According to r²SCAN, CoHfSi3 [Cmmm, orthorhombic] (remark: metallic, and in good metals electrons carry most of the heat) has a Pugh ratio (K/G) of 1.68, a longitudinal sound velocity of 6.43 km s⁻¹, a shear wave velocity of 3.70 km s⁻¹, a mean sound velocity v_m of 4.11 km s⁻¹, a Debye temperature θ_D of 501 K and a minimum lattice thermal conductivity of 1.3 W/m·K.
At the r²SCAN level, IrSr3NaO6 [R-3c, rhombohedral] shows a Pugh ratio (K/G) of 1.84, a longitudinal sound velocity of 5.41 km s⁻¹, a shear wave velocity of 3.03 km s⁻¹, a mean sound velocity v_m of 3.38 km s⁻¹, a Debye temperature θ_D of 417 K and a minimum lattice thermal conductivity of 1.1 W/m·K.
At the r²SCAN level, AuPdIrLa2 [P4/nmm, tetragonal] (remark: metallic, and in good metals electrons carry most of the heat) shows a Pugh ratio (K/G) of 2.89, a longitudinal sound velocity of 3.48 km s⁻¹, a shear wave velocity of 1.70 km s⁻¹, a mean sound velocity v_m of 1.90 km s⁻¹, a Debye temperature θ_D of 196 K and a minimum lattice thermal conductivity of 0.46 W/m·K.
According to r²SCAN, lithium orthoniobate [P2/c, monoclinic] has a Pugh ratio (K/G) of 1.69, a longitudinal sound velocity of 6.70 km s⁻¹, a shear wave velocity of 3.85 km s⁻¹, a mean sound velocity v_m of 4.28 km s⁻¹, a Debye temperature θ_D of 606 K and a minimum lattice thermal conductivity of 1.8 W/m·K.
According to r²SCAN+U, BaFe2P2O7F2 [Pmmn, orthorhombic] has a Pugh ratio (K/G) of 2.35, a longitudinal sound velocity of 5.71 km s⁻¹, a shear wave velocity of 2.97 km s⁻¹, a mean sound velocity v_m of 3.33 km s⁻¹, a Debye temperature θ_D of 417 K and a minimum lattice thermal conductivity of 1.2 W/m·K.
At the r²SCAN+rVV10 level, AgSrBaSb [F-43m, cubic] shows a Pugh ratio (K/G) of 1.65, a longitudinal sound velocity of 3.35 km s⁻¹, a shear wave velocity of 1.94 km s⁻¹, a mean sound velocity v_m of 2.15 km s⁻¹, a Debye temperature θ_D of 200 K and a minimum lattice thermal conductivity of 0.39 W/m·K.
At the r²SCAN level, SnPd2Li [Fm-3m, cubic] (remark: metallic, and in good metals electrons carry most of the heat) shows a Pugh ratio (K/G) of 4.40, a longitudinal sound velocity of 4.17 km s⁻¹, a shear wave velocity of 1.74 km s⁻¹, a mean sound velocity v_m of 1.97 km s⁻¹, a Debye temperature θ_D of 235 K and a minimum lattice thermal conductivity of 0.68 W/m·K.
At the r²SCAN level, Ir4Y5Ge10 [P4/mbm, tetragonal] (remark: metallic, and in good metals electrons carry most of the heat) shows a Pugh ratio (K/G) of 2.12, a longitudinal sound velocity of 4.82 km s⁻¹, a shear wave velocity of 2.60 km s⁻¹, a mean sound velocity v_m of 2.90 km s⁻¹, a Debye temperature θ_D of 323 K and a minimum lattice thermal conductivity of 0.78 W/m·K.